DFT results

CaF2-type Al2Pt
functional: DFT-LDA
remark: doubtful
density of electronic states g(E) within roughly 0.4 eV on either side of the Fermi level: 0.346 states/eV per atom

ordered Hf0.5Zr0.5SnS4 (space group Pm, No. 6)
functional: DFT-LDA
CBM effective mass: 0.71 m0

InGaAl2Se6 (space group R3), neutral In interstitial, 30-atom cell, from the pure elements
functional: MACE-MPA-0 (machine-learned potential)
E_form: 0.17 eV

ordered NaReAs0.5P0.5 (space group P4mm, No. 99), under +3% of biaxial strain in the (001) plane
functional: GGA-PBE
lattice parameter along the a axis: 4.085 Å
c: 7.030 Å